We ran r²SCAN on hexagonal ZrIrP [P6̄2m] and found that its atomic volume is 15 Å3/atom.
When Ge on the Si site (site 2 of 5) in monoclinic SnSi₄ [Cm] (site fraction 1/24) is calculated with LDA (remark: doubtful: it includes the strain energy of another functional's geometry), the substitutional energy is 0.0 eV.
When In substituting for Pb (next to 3 S and 3 Se) in Pb5S2Se2Te [Cm] (1 in 15) is calculated with HSE06, the substitutional energy is 0.7 eV.
When rhombohedral W₄Ni₉ [R3̄m] is calculated with r2SCAN+rVV10 (remark: doubtful: it includes the strain energy of another functional's geometry), the ΔH_f is 0.0 eV per atom.
We ran r²SCAN on hcp Ni [P6₃/mmc] and found that its N(E) within ~0.4 eV of E_F is 1.404 states/eV per atom, its spin polarization P close to the Fermi level is -78.32 % and its largest local magnetic moment (spin contribution) is 0.719 μB. When Ni (fcc, Fm-3m) is measured, the ordered moment is 0.6 μB (for Ni, 0 K, neutron diffraction).
When a two-dimensional (2D) nanosheet of monoclinic ZrReS₄ [C2/m] (2-layer stack) is calculated with LDA, the N(E) within ~0.2 eV of E_F is 0.391 states/eV per atom.
When 1T-NbS₂ is calculated with sX-LDA, the N(E) within ~0.4 eV of E_F is 0.457 states/eV per atom.
When PbGeI4 [C2/m] is calculated with rVV10, the incompressibility is 18 GPa.